DFT results

DFT (r2SCAN) gives CaYAgSn (space group #216) an interband ε2 (3 eV) of 13 and an interband ε2 (5 eV) of 5.0.